Computed values

epsilon-Ti2N [P4_2/mnm], substitutional cerium impurity at the titanium site (Ce_Ti), 6.25% Ce doping by TM -> N(E) within ~0.4 eV of EF 0.682 states/eV per atom
D019 WIr3 [P6_3/mmc], substitutional yttrium impurity at the tungsten site (Y_W), substituted fraction x = 1/6 by r2SCAN+SOC -> N(E) within ~0.4 eV of EF 0.458 states/eV per atom
C3 Ta2 Ti1 [P-3m1], substitutional nitrogen impurity at the carbon site (N_C) (site 4 of 4), substituted fraction x = 1/24 by PBEsol -> N(E) within ~0.4 eV of EF 0.290 states/eV per atom
Al6 Ni3 Pt1 Ru2 [P4/mmm], substitutional germanium impurity at the aluminum site (Ge_Al) (site 1 of 3), 16.7% Ge doping by HSE06 -> N(E) within ~0.4 eV of EF 0.271 states/eV per atom
Chevrel-phase YMo6Se8, substitutional phosphorus impurity at the selenium site (P_Se) (next to 3 Mo and 1 Y), substituted fraction x = 1/16 by r2SCAN+SOC -> N(E) within ~0.4 eV of EF 0.325 states/eV per atom
Pd9 Ti1 Y2 [P4/mmm] by HSE06 -> N(E) within ~0.4 eV of EF 0.251 states/eV per atom
Ba1 Si1 [Pnma], neutral vacant silicon site (Va_Si), cell size N_atoms = 32 by PBEsol -> N(E) within ~0.4 eV of EF 0.515 states/eV per atom
RhPdCuIn [F-43m], Ru substituting for Rh, 1 in 8 by PBEsol -> N(E) within ~0.4 eV of EF 0.489 states/eV per atom
L12 Pd3Fe [Pm-3m] by HSE06 -> N(E) within ~0.4 eV of EF 0.358 states/eV per atom, spin polarization P close to the Fermi level -36.39 %, largest on-site spin moment 3.822 μB; vs measured: ordered moment 3.1 μB (Cu3Au type, for Fe, atomically ordered, neutron diffraction)
Ba6NiCu [P-31c], Zn substituting for Ni, 1 in 4 by r²SCAN -> N(E) within ~0.4 eV of EF 1.043 states/eV per atom
In4 Ni1 Pd1 [Fmmm], neutral vacant palladium site (Va_Pd), cell size N_atoms = 24 by PBEsol -> N(E) within ~0.4 eV of EF 0.450 states/eV per atom
B1 Co1 Ni2 [P1] by r²SCAN -> N(E) within ~0.4 eV of EF 0.769 states/eV per atom, spin polarization P close to the Fermi level -48.54 %, largest on-site spin moment 1.835 μB
B8 Nb3 Ta3 [P-1] by HSE06 -> N(E) within ~0.4 eV of EF 0.238 states/eV per atom, ΔH_mix relative to Ta3B4 (Immm) and Nb3B4 (Immm) -3.389 meV atom⁻¹
Al4 Co1 Ru1 Ta1 Ti1 [Pmm2] by OFR2 -> N(E) within ~0.4 eV of EF 0.648 states/eV per atom
Sn4Si3C [Cm] by PBEsol -> N(E) within ~0.4 eV of EF 0.151 states/eV per atom
CaPtGa [P-6m2], neutral Ca vacancy, 36-atom cell by HSEsol -> N(E) within ~0.4 eV of EF 0.447 states/eV per atom
In3 O2 Sr7 [P2/m] by r2SCAN+SOC -> N(E) within ~0.4 eV of EF 0.414 states/eV per atom
TaFePt14 [P4/mmm] by PBEsol -> N(E) within ~0.4 eV of EF 1.042 states/eV per atom, spin polarization P close to the Fermi level -2.50 %, largest on-site spin moment 3.273 μB
C3 Nb5 Ta1 [R3], neutral vacant niobium site (Va_Nb) (site 3 of 3), cell size N_atoms = 36 by r2SCAN+SOC -> N(E) within ~0.4 eV of EF 0.484 states/eV per atom
Mo6SnSe8 [R-3] by OFR2 -> N(E) within ~0.4 eV of EF 0.456 states/eV per atom
Pd2 Sc1 Y1 [Fm-3m] by LDA -> N(E) within ~0.4 eV of EF 0.717 states/eV per atom
B1 Pt1 [R-3m], substitutional nickel impurity at the platinum site (Ni_Pt), substituted fraction x = 1/14 by r²SCAN (remark: doubtful) -> N(E) within ~0.4 eV of EF 0.211 states/eV per atom
Cu1 In3 La3 Pt2 [P-62m] by r²SCAN -> N(E) within ~0.4 eV of EF 0.556 states/eV per atom
Hf1 Pd3 Se1 Te7 [P3m1], substitutional bromine impurity at the tellurium site (Br_Te) (site 2 of 7), substituted fraction x = 1/21 by HISS -> N(E) within ~0.4 eV of EF 0.293 states/eV per atom
Ag15 Bi1 In4 [P4/mmm] by mBEEF (remark: doubtful) -> N(E) within ~0.4 eV of EF 0.305 states/eV per atom
Al2 Au3 [Pnma], substitutional silver impurity at the gold site (Ag_Au) (next to 6 Al and 4 Au), substituted fraction x = 1/24 by r2SCAN+SOC -> N(E) within ~0.4 eV of EF 0.226 states/eV per atom
V2Cr3 [I4/mmm], Sn substituting for V, 1 in 10 by r²SCAN -> N(E) within ~0.4 eV of EF 0.870 states/eV per atom
Al2 Cu1 Hf2 Ni3 [P3m1], neutral antisite aluminum on the nickel sublattice (Al_Ni) (next to 3 Al, 4 Hf and 4 Ni), cell size N_atoms = 32 by WC -> N(E) within ~0.4 eV of EF 0.498 states/eV per atom
Co1 Rh1 W2 [I4/mmm] by HISS -> N(E) within ~0.4 eV of EF 0.363 states/eV per atom
Au1 C2 P1 Ta4 [P-6m2], neutral antisite carbon on the gold sublattice (C_Au), cell size N_atoms = 32 by r²SCAN -> N(E) within ~0.4 eV of EF 0.323 states/eV per atom
Cu1 Sr2 [C2/m], neutral interstitial oxygen atom (O_i), cell size N_atoms = 36 by HSE06 -> N(E) within ~0.4 eV of EF 0.623 states/eV per atom
Si1 Ta2 [I4/mcm], substitutional palladium impurity at the silicon site (Pd_Si), substituted fraction x = 1/8 by HSE06 -> N(E) within ~0.4 eV of EF 0.440 states/eV per atom